Calculated properties

Q: What does r2SCAN ΔSCF give for Al on Zn's site next to interstitial H in zinc-blende ZnSe [F-43m] (charge 0, atom: Se with 1 Al at 2.44 Å and 3 Zn at 2.46 to 2.48 Å, 2.4 Å from the defect) (remark: such values missed their lab check, which had only other elements)?
A: The Se 3d core-level shift relative to the perfect crystal is 0.08 eV, the initial-state Se 3d binding-energy shift with respect to the pristine crystal is 0.05 eV and the final-state contribution to the Se 3d core-level shift relative to the perfect crystal is 0.03 eV.

Q: What does r2SCAN ΔSCF give for the arsenic-selenium pair (As_Ga–Se_As) in GaAs (gallium arsenide) (charge +1, atom: Se with 3 Ga at 2.45 to 2.46 Å and 1 As at 3.02 Å, part of the defect) (remark: such values missed their lab check, which had only other elements; one k-point can split like atoms by about 0.3 eV)?
A: The Se 3d core-level shift with respect to Se_As in the +1 charge state is -0.86 eV, the Se 3d BE shift due to initial-state effects, relative to the Se-on-As defect at q = +1 is -0.86 eV and the core-hole screening contribution to the Se 3d binding-energy shift with respect to substitutional Se_As with charge +1 is 0.00 eV.